- beta-MgMoO4: r2SCAN+rVV10 mass density 3.86 g/cm3, energy relative to the most stable decomposition products 18 meV per atom, E_coh 5.71 eV atom⁻¹
- Sm3Lu3MoTe2 (P-62m): DFT (PBEsol) mass density 9.29 g/cm3, electronic density of states at the Fermi level N(EF) 1.11 per eV per atom
- tetragonal RbCrF3 perovskite: DFT (r2SCAN) mass density 4.23 g/cm3, E_coh 4.26 eV atom⁻¹
- MnB2O4 (I-4): DFT (r2SCAN) mass density 3.83 g/cm3, E_coh 6.24 eV atom⁻¹
- KSrBi (P4/nmm): r2SCAN+rVV10 mass density 4.13 g/cm3, energy relative to the most stable decomposition products 55 meV per atom, E_coh 2.63 eV atom⁻¹
- PTeO4F (P4/n): r2SCAN+D4 mass density 4.13 g/cm3, energy relative to the most stable decomposition products -26 meV per atom
- 2H-WSeS (P63mc): r2SCAN+rVV10 mass density 8.33 g/cm3, energy relative to the most stable decomposition products 15 meV per atom, E_coh 5.48 eV atom⁻¹
- LiScSn (P63/mmc): DFT (PBE) mass density 4.66 g/cm3, energy relative to the most stable decomposition products -29 meV per atom, E_coh 3.55 eV atom⁻¹, electronic density of states at the Fermi level N(EF) 0.36 per eV per atom
- CuBe4Al (P6_3mc): DFT (r2SCAN) mass density 3.69 g/cm3, energy relative to the most stable decomposition products 12 meV per atom, E_coh 3.87 eV atom⁻¹, electronic density of states at the Fermi level N(EF) 0.08 per eV per atom
- PtIn (P6/mmm): DFT (r2SCAN) mass density 12.54 g/cm3, energy relative to the most stable decomposition products 20 meV per atom, E_coh 4.65 eV atom⁻¹, electronic density of states at the Fermi level N(EF) 0.24 per eV per atom
- CsHg3Cl6 (I4/mmm): r2SCAN+rVV10 mass density 5.49 g/cm3, E_coh 2.10 eV atom⁻¹, electronic density of states at the Fermi level N(EF) 0.235 per eV per atom
- Pa2USb2N3 (P4/nmm): DFT (r2SCAN) mass density 10.28 g/cm3, energy relative to the most stable decomposition products 47 meV per atom, E_coh 6.21 eV atom⁻¹, electronic density of states at the Fermi level N(EF) 0.16 per eV per atom
- MnSiN2 (Pna2_1): DFT (PBE) mass density 4.30 g/cm3, energy relative to the most stable decomposition products 53 meV per atom, E_coh 5.44 eV atom⁻¹ [measured: density 4.22 g/cm³ (β-NaFeO2 type, directly measured, not X-ray)]
- LiFeTiO4 (Imma): r2SCAN+rVV10 mass density 3.98 g/cm3, energy relative to the most stable decomposition products 58 meV per atom, E_coh 5.80 eV atom⁻¹
- LiRhSe2 (Pnnm): r2SCAN+rVV10 mass density 6.65 g/cm3, E_coh 3.95 eV atom⁻¹, electronic density of states at the Fermi level N(EF) 0.336 per eV per atom
- TaIr7 (Fm-3m): DFT (r2SCAN) mass density 21.81 g/cm3, energy relative to the most stable decomposition products 44 meV per atom, E_coh 7.56 eV atom⁻¹, electronic density of states at the Fermi level N(EF) 0.75 per eV per atom